Calculated properties

| Crystal | Symmetry | Theory | Bulk modulus B [GPa] |
|---|---|---|---|
| tetragonal intermetallic CoPtCu₂ | I-4m2, tetragonal | MACE-MPA-0 (machine-learned potential) | 164 |
| Ti2CoIrAs2 | P-4m2 | DFT-PBEsol | 182 |
| orthorhombic Ba₂CuSi₃ (barium copper silicide) | Fmmm, orthorhombic | SevenNet-0 (machine-learned potential) | 48 |
| orthorhombic HgZn₄STe₄ | Imm2, orthorhombic | Stillinger-Weber (force field) | 58 |
| Mn3FeCo4 | Pmm2 | DFT-PBEsol | 256 |
| Ba2Ti2PN3 | Imma | MACE-MPA-0 (machine-learned potential) | 71 |
| trigonal intermetallic LaScCu₃Ni | P3m1, trigonal | PET-OMat-S (machine-learned potential) | 81 |
| trigonal potassium fluorogermanate | - | r²SCAN+D3(BJ) | 39 |
| hexagonal Zr₂TiNbN₄ (zirconium titanium niobium nitride) | P-6m2, hexagonal | PET-MAD-S 1.6 (machine-learned potential) | 240 |
| tetragonal ZnAl₂Se₂S₂ | P-42m, tetragonal | SevenNet-l3i5 (machine-learned potential) | 47 |
| triclinic Zn₄Si₃GeO₁₂ | P-1, triclinic | DFT-PBEsol | 251 |
| rhombohedral Ge₃Si₃C₈ | R3m, rhombohedral | PET-OMAD-S (machine-learned potential) | 203 |
| trigonal In₄P₂AsSb | P3m1, trigonal | DFT-PBEsol | 56 |
| orthorhombic intermetallic CoRuPt₂Ni₃ | Imm2, orthorhombic | PET-OMat-S (machine-learned potential) | 211 |
| orthorhombic In₃BP₄ | Pmm2, orthorhombic | DFT-PBEsol | 77 |
| tetragonal intermetallic TaNi₂Zn | P4/mmm, tetragonal | DFT-PBEsol | 195 |